Calculated properties

compound	space group	case	method	remark	⁹¹Zr anisotropic hyperfine coupling constant b (A∥ = a + 2b) [MHz]
monoclinic ZrO2	P21/c	Cr on Zr's site, charge -2, spin 2, about C1 symmetry, nucleus: Zr with 7 O at 2.05 to 2.32 Å, 3.52 Å from the atom with the most spin	DD-PBE0 on HSE06 geometries	hardly checked against measurements for such a metal; the isotropic part lacks core polarization	-0.18
HfZrO4	#7	C-W pair (C_O–W_Hf), polar orthorhombic phase, Hf and Zr in alternate (001) planes, charge +1, spin 1/2, on the O site with 2 Hf and 1 Zr at a mean 2.11 Å, about C1 symmetry, nucleus: Zr with 6 O at 2.03 to 2.26 Å and 1 C at 2.36 Å, 2.36 Å from the atom with the most spin	HSE06	hardly checked against measurements for such a metal; this charge is never the stable one; the isotropic part lacks core polarization	-0.53